First-principles data

With PBEsol, we obtain for SnGe₂SiO₈ in Pm, No. 6 a mean electron mass of 0.25 electron masses.
With PBE, we obtain for BaSrZrTiO6 in I-4 a mean electron mass of 0.63 electron masses.
With LDA, we obtain for Ge4SSe3 in Pmc21 a mean electron mass of 0.19 electron masses.
Calculations on Bi₆Sb₂SeSTe₁₀ in P1, No. 1 with PBE+D3(BJ) (remark: doubtful: the gap is so narrow that the bands may be inverted) yield a mean electron mass of 0.13 electron masses.
With r2SCAN+rVV10, we obtain for CrOCl in Pmmn, No. 59 a mean electron mass of 1.55 electron masses.
Calculations on rock-salt SrO in Fm3̄m, No. 225 with PBE+D3(BJ) yield a mean electron mass of 0.53 electron masses. Experiment gives it an electron mass of 0.77 m_e (polaron, Hall mobility).
Calculations on BaTa₂O₆ in Pbam, No. 55 with PBE yield a mean electron mass of 2.10 electron masses.
Calculations on ScInGe₂O₇ in C2, No. 5 with PBE yield a mean electron mass of 0.36 electron masses.
With r2SCAN, we obtain for a sheet of HfSn₂S₆ in C2/m, No. 12 (2-layer slab) a mean electron mass of 0.62 electron masses.
Calculations on a sheet of δ-GaSe (2-layer slab) with r2SCAN+D3(BJ) yield a mean electron mass of 0.15 electron masses.
With r2SCAN, we obtain for In₃AlAsP₂Sb in Ima2, No. 46 a mean electron mass of 0.07 electron masses.
Calculations on Mg₄AsBr₄Cl in P6̄, No. 174 with LDA yield a mean electron mass of 0.25 electron masses.
Calculations on BiSbSTe₂ in Cm, No. 8 with PBEsol (remark: doubtful: the gap is so narrow that the bands may be inverted) yield a mean electron mass of 0.27 electron masses.
Calculations on Cs₂AgInClF₅ in I4mm, No. 107 with r2SCAN yield a mean electron mass of 0.45 electron masses.
With r2SCAN+D3(BJ), we obtain for a sheet of MgCd₂Cl₆ in P3̄1m, No. 162 (3-layer slab) a mean electron mass of 0.42 electron masses.
With mBJ, we obtain for KNaH2SeS in Pm a mean electron mass of 0.75 electron masses.
With LDA (VWN), we obtain for Mg₃ZnS₂O₂ in Cmmm, No. 65 a mean electron mass of 0.36 electron masses.
Calculations on a sheet of Hf₂ZrS₄Se₂ in C2/m, No. 12 (2-layer slab) with PBE+D3(BJ) (remark: doubtful) yield a mean electron mass of 0.43 electron masses.
Calculations on a sheet of SnSSe in P3m1, No. 156 (1 monolayer) with LDA yield a mean electron mass of 0.32 electron masses.
With r2SCAN+D3(BJ), we obtain for Sb₃GaSeS₃Te₂ in Cm, No. 8 a mean electron mass of 0.30 electron masses.
With LDA, we obtain for ZnCd₃Te₂Se₂ in Cmm2, No. 35 a mean electron mass of 0.05 electron masses.
With r2SCAN, we obtain for SnHf₃O₈ in Immm, No. 71 a mean electron mass of 0.54 electron masses.
Calculations on GaTeCl in Pnnm, No. 58 with r2SCAN+D3(BJ) yield a mean electron mass of 0.48 electron masses.
With r2SCAN, we obtain for CsPbBr₂Cl in P4/mmm, No. 123 a mean electron mass of 0.23 electron masses.